non-crystalline TiO2 with 4.1 surface OH groups per square nanometer, reaction C2H5O* → C2H4 + O* + H* at a full inhibitor layer of ethanol (bound by EtOH + OH* → C2H5O* + H2O; 4.1 per nm²), cell footprint 1.46 nm²; transition-state theory on r2SCAN+rVV10 (remark: this method missed its lab check on layers' densities and losses; one patch of a glass that a learned potential made); Arrhenius activation energy in the forward direction at 250 °C 1.46 eV; log10(A/s⁻¹) for the forward reaction at 250 °C 12.3; log10 of the forward rate constant in s⁻¹ at 250 °C -1.8; log10 of the rate constant of the reverse reaction in s⁻¹ at 250 °C -1.0; E_a,des of the gaseous product at 250 °C (Arrhenius) 0.35 eV; log10 of the prefactor of desorption of the gaseous product in s⁻¹ at 250 °C 15.0
4H-SiC, Ga_Si–O_i, 4H polytype, charge +1, Cs symmetry, local vibrational mode: the 3rd highest of 3, mainly a stretch of Si-O, in a phonon gap; DFT-r2SCAN; fraction of the mode's kinetic energy localized on the defect's O atom 0.27; fraction of the mode's kinetic energy on a Si atom 1.69 Å from the defect's O atom 0.23; fraction of the mode's kinetic energy on a C atom 1.31 Å from the defect's O atom 0.08; kinetic energy distribution (KED) fraction for one carbon atom in the vicinity of the defect 0.06; vibration angle of the defect's O atom with respect to the c-axis 14 deg
pre-reactive complex in the gas-phase reaction of CH3CH2OH with Si(NH2)4 to give NH3 and Si(NH2)3(OCH2CH3), singlet; second reactant: a molecular model of an amino group; surface modeled: silicon nitride; PW6B95-D3(BJ)//ωB97X-D3(BJ) (remark: not checked against measurements); ΔH_298 with respect to the isolated reactants -27.2 kJ mol⁻¹
GaN (P63mc), As on N's site at the threading edge (a-type) dislocation, Burgers vector 1/3⟨11-20⟩, line along [0001], glide plane (1-100), core structure: 5/7 ring, one defect per 10.4 Å of line; HSE06 on r2SCAN geometries (remark: the same calculation in r2SCAN missed its lab check in Si); E_b to the dislocation (E_b > 0 attractive), E_F − E_VBM = 1.6 eV 3.24 eV; E_b to the dislocation (E_b > 0 attractive), E_F − E_VBM = 2.8 eV 2.63 eV
gas-phase reaction [Be(NMe2)2]2 → 2 Be(NMe2)2; CCSD(T)//PBE0-D3(BJ) (remark: not checked against measurements); ΔH_diss at 298 K 231.3 kJ mol⁻¹
clean m-ZrO2(-111), surface Zr atom (bonded to 6 O and H; 1.3 Å below the adsorbate-free surface's top heavy atom) beside intact adsorbed HfCp(NMe2)3, θ = 0.75 nm⁻²; r2SCAN on r2SCAN+rVV10 geometries (remark: less sure, as electrons probably drifted into a level that the hole pulls down); q_Bader(Zr) with the core hole (hole charge included) 2.61 e
WN/o-ZrO2/WN stack in short circuit ((001)-oriented Pca2_1 film, N-terminated (0001) electrodes), t = 8 cation planes, WN (NiAs type) strained to film, abrupt, single-domain, P relative to Fm-3m fluorite, planes numbered along +P; r2SCAN+rVV10 (remark: not checked against measurements; the electrode is strained by up to 6.8%; an electrode reconstructed); plane-resolved DOS at E = E_F in cation plane no. 7 0.0012 per eV per cation; plane-resolved DOS at E = E_F in cation plane no. 8 0.025 per eV per cation
tetragonal (P42/nmc) HfO2 with La on 6.25% of the cation sites, compensating vacancies on 1.56% of the O sites and uncompensated vacancies on 3.12% of the O sites, stress-free, one quasi-random Hf30La2O61 cell; DFT-HSE06 (remark: not checked against measurements; the tetragonal cell is distorted, and is tetragonal only on average); minimum pseudocubic lattice parameter 5.118 Å; intermediate edge length of the pseudocubic cell 5.118 Å; longest edge of the pseudocubic cell 5.158 Å